First-principles data

The removal of one surface atom as MoCl4(g) on initially bare Mo(100), after adsorbing 10.1 Cl per nm² (0.79 nm² cell) was studied in r²SCAN+rVV10 (remark: not checked against measurements; an upper bound; r2SCAN+rVV10's magnetism here may be an artefact), where its removal energy at the easiest site found, with any ligands taken from the surface equals 6.67 eV.

The removal of one surface atom as HfCl4(g) on initially bare amorphous HfO2, after adsorbing 15.1 HCl per nm² (1.20 nm² cell) was studied in r²SCAN+rVV10 (remark: not checked against measurements; a rebuilt layer, which a real surface needn't reach; an upper bound; one patch of a glass that a learned potential made), where its removal energy at the easiest site found, with any ligands taken from the surface equals 1.64 eV.

Within HSE06//r²SCAN+rVV10, the removal of one surface atom as SiCl4(g) on rearranged form of α-cristobalite SiO2(101) with NH2, after replacing 3.7 NH2 per nm² by Cl (1.63 nm² cell) (remark: not checked against measurements; an upper bound; the surface is metastable, as it has a lower form) is found to have a removal energy at the easiest site found, with any ligands taken from the surface of 12.89 eV.

The removal of one surface atom as GeF(g) on HF/Ge(100) at a coverage of 4.7 HF per nm², starting from the clean p(2×2) buckled-dimer surface (cell area 1.28 nm²) was studied in HSE06//r²SCAN+rVV10 (remark: not checked against measurements; a rebuilt layer, which a real surface needn't reach; an upper bound), where its removal energy at the easiest site found, with any ligands taken from the surface equals 4.90 eV.

Within rev-vdW-DF2//r²SCAN+rVV10, the removal of one surface atom as SiF(g) on HF/Si(100) at a coverage of 3.4 HF per nm², starting from the clean p(2×2) buckled-dimer surface (cell area 1.18 nm²) (remark: not checked against measurements; an upper bound) is found to have a removal energy at the easiest site found, with any ligands taken from the surface of 5.75 eV.

Within RPBE//r²SCAN+rVV10, the removal of one surface atom as AlO(g) on O adsorbed on clean Al(100), coverage 0.8 nm⁻² (cell area 1.27 nm²) (remark: not checked against measurements; a rebuilt layer, which a real surface needn't reach; an upper bound) is found to have a removal energy at the easiest site found, with any ligands taken from the surface of 4.89 eV.

Within RPBE//r²SCAN+rVV10, the removal of one surface atom as Cu(g) on Cl adsorbed on clean Cu(110), coverage 11.2 nm⁻² (cell area 0.72 nm²) (remark: not checked against measurements; a rebuilt layer, which a real surface needn't reach; an upper bound) is found to have a removal energy at the easiest site found, with any ligands taken from the surface of 3.05 eV.

Within RPBE//r²SCAN+rVV10, the removal of one surface atom as H2O(g) on fluorinated α-Al2O3 (0001) surface with 15.3 bridging F/nm², after uptake of 1.5 HF/nm² (cell area 1.37 nm²) (remark: not checked against measurements; a rebuilt layer, which a real surface needn't reach; an upper bound) is found to have a removal energy at the easiest site found, with any ligands taken from the surface of 0.50 eV.

Within RPBE//r²SCAN+rVV10, the removal of one surface atom as H2O(g) on previously adsorbate-free noncrystalline InGaZnO4 surface carrying 12.0 hydrogen adatoms per square nanometer (cell area 1.16 nm²) (remark: not checked against measurements; a rebuilt layer, which a real surface needn't reach; an upper bound; one patch of a glass that a learned potential made) is found to have a removal energy at the easiest site found, with any ligands taken from the surface of 0.65 eV.

Within r²SCAN+rVV10, the removal of one surface atom as AlF3(g) on AlN(10-10), with one F on each top Al and one H on each top N, after replacing 3.2 N per nm² by 3 F each (cell area 0.93 nm²) (remark: not checked against measurements; a rebuilt layer, which a real surface needn't reach; an upper bound) is found to have a removal energy at the easiest site found, with any ligands taken from the surface of 2.25 eV.

Within HSE06//r²SCAN+rVV10, the removal of one surface atom as SiF4(g) on β-Si3N4(0001) with 6.0 F and 6.0 NH per nm², after adsorbing 4.0 HF per nm² (1.50 nm² cell) (remark: not checked against measurements; a rebuilt layer, which a real surface needn't reach; an upper bound) is found to have a removal energy at the easiest site found, with any ligands taken from the surface of 1.91 eV.

The removal of one surface atom as SiH4(g) on initially bare CoSi2(111), ending in a Si-Co-Si trilayer, after adsorbing 24.6 H per nm² (cell area 1.10 nm²) was studied in r²SCAN+rVV10 (remark: not checked against measurements; a rebuilt layer, which a real surface needn't reach; an upper bound), where its removal energy at the easiest site found, with any ligands taken from the surface equals 0.02 eV.

The removal of one surface atom as AgCl(g) on Cl adsorbed on clean Ag(100), coverage 0.8 nm⁻² (cell area 1.33 nm²) was studied in rev-vdW-DF2//r²SCAN+rVV10 (remark: not checked against measurements; an upper bound), where its removal energy at the easiest site found, with any ligands taken from the surface equals 3.24 eV.

Within rev-vdW-DF2//r²SCAN+rVV10, the removal of one surface atom as NO(g) on initially bare cubic TaN(100), after replacing 2.6 N per nm² by O (cell area 0.77 nm²) (remark: not checked against measurements; a rebuilt layer, which a real surface needn't reach; an upper bound; r2SCAN+rVV10's magnetism here may be an artefact; the starting surface has a lower form) is found to have a removal energy at the easiest site found, with any ligands taken from the surface of 7.46 eV.

Within RPBE//r²SCAN+rVV10, the removal of one surface atom as AlF3(g) on RuAl(110) + 12.0 F/nm² (adsorbed on the bare surface) (cell area 1.00 nm²) (remark: not checked against measurements; a rebuilt layer, which a real surface needn't reach; an upper bound; r2SCAN+rVV10's magnetism here may be an artefact) is found to have a removal energy at the easiest site found, with any ligands taken from the surface of 1.99 eV.

Within rev-vdW-DF2//r²SCAN+rVV10, the removal of one surface atom as H2O(g) on reconstruction of the clean β-phase Ga2O3 (010) face, after HF adsorption (5.1 molecules nm⁻²) (cell area 1.37 nm²) (remark: not checked against measurements; a rebuilt layer, which a real surface needn't reach; an upper bound) is found to have a removal energy at the easiest site found, with any ligands taken from the surface of 2.35 eV.